trigonal ordered Mg0.25Hg0.75S0.25Se0.75 in P3m1
functional: PET-OMat-S (machine-learned potential)
elastic constant C44: 13.13 GPa
Voigt-Reuss-Hill Poisson ratio ν_VRH: 0.347
longitudinal wave speed c_L in a polycrystal: 3.144 km s⁻¹
transverse sound velocity v_t of the polycrystalline aggregate: 1.520 km s⁻¹
Θ_D (elastic): 165.8 K

Zr3PtPdNiSi3 in P-62m
functional: MACE-MPA-0 (machine-learned potential)
elastic constant C44: 68.56 GPa
Voigt-Reuss-Hill Poisson ratio ν_VRH: 0.346
longitudinal wave speed c_L in a polycrystal: 5.387 km s⁻¹
transverse sound velocity v_t of the polycrystalline aggregate: 2.616 km s⁻¹
Θ_D (elastic): 345.1 K

cubic NbCu2 in Fd-3m
functional: HSE06
elastic constant C44: 49.84 GPa
largest local spin magnetic moment μ_spin: 1.167 Bohr magnetons
Voigt-Reuss-Hill Poisson ratio ν_VRH: 0.335
longitudinal wave speed c_L in a polycrystal: 5.228 km s⁻¹
transverse sound velocity v_t of the polycrystalline aggregate: 2.603 km s⁻¹
Θ_D (elastic): 361.3 K

HfZrTa2N4 in R3m
functional: PET-OMat-S (machine-learned potential)
elastic constant C44: 170.4 GPa
Voigt-Reuss-Hill Poisson ratio ν_VRH: 0.330
longitudinal wave speed c_L in a polycrystal: 5.722 km s⁻¹
transverse sound velocity v_t of the polycrystalline aggregate: 2.885 km s⁻¹
Θ_D (elastic): 429.0 K

Ta7Pd6 in R-3m
functional: EAM (force field)
elastic constant C44: 26.86 GPa
Voigt-Reuss-Hill Poisson ratio ν_VRH: 0.400
longitudinal wave speed c_L in a polycrystal: 4.219 km s⁻¹
transverse sound velocity v_t of the polycrystalline aggregate: 1.722 km s⁻¹
Θ_D (elastic): 223.8 K

tetragonal ordered HgSn0.5Si0.5As2 in I-42m
functional: PET-MAD-S 1.6 (machine-learned potential)
elastic constant C44: 37.32 GPa
Voigt-Reuss-Hill Poisson ratio ν_VRH: 0.317
longitudinal wave speed c_L in a polycrystal: 3.788 km s⁻¹
transverse sound velocity v_t of the polycrystalline aggregate: 1.962 km s⁻¹
Θ_D (elastic): 219.9 K

cubic Li2CdIn in Fm-3m
functional: PBEsol
elastic constant C44: 43.14 GPa
Voigt-Reuss-Hill Poisson ratio ν_VRH: 0.244

trigonal Hg3Se2Te in P31m
functional: Stillinger-Weber (force field)
elastic constant C44: 15.41 GPa
Voigt-Reuss-Hill Poisson ratio ν_VRH: 0.343
longitudinal wave speed c_L in a polycrystal: 2.926 km s⁻¹
transverse sound velocity v_t of the polycrystalline aggregate: 1.431 km s⁻¹
Θ_D (elastic): 154.2 K